DFT results

- La₂CaB₁₀O₁₉ (space group C2), electron transport: r2SCAN + spin-orbit coupling (remark: The electrons are so heavy that they may hop rather than move in bands, which the calculation assumes) maximum power factor per unit relaxation time (PF/τ) at 300 K 0.25 ×10¹⁰ W/(m K² s), maximum power factor per unit relaxation time (PF/τ) at 600 K 0.23 ×10¹⁰ W/(m K² s), maximum power factor per unit relaxation time (PF/τ) at 900 K 0.20 ×10¹⁰ W/(m K² s)
- BiB₂O₅H (space group P3₁): r2SCAN meta-GGA average phonon frequency of the Bi atoms 96 cm^-1, average phonon frequency of the H atoms 1750 cm^-1, average phonon frequency of the B atoms 842 cm^-1, average phonon frequency of the O atoms 527 cm^-1